Calculated properties

1. monoclinic C6H3Cl2NO2 (P21/m, monoclinic), external pressure of 4 GPa: DSH calculated VBM–CBM gap 4.06 eV
2. trigonal Nb2Mo2CN3 (P3m1, trigonal), uniaxially strained by -1.2% along [0001]: MACE-MPA-0 (machine-learned potential) E_strain 2.461 meV atom⁻¹, uniaxial stress (tension positive) -6.146 GPa
3. rhombohedral Sc2InN (R-3m, rhombohedral), uniaxially strained by +2% along [0001]: AM05 DOS within ~0.2 eV of E_F 0.531 states/eV per atom, ⟨v_F⟩ 4.425 10⁵ m/s
4. monoclinic Ru3CoCu6Al2 (Cm, monoclinic): DFT-PBEsol average volume per atom 12.2 Å³/atom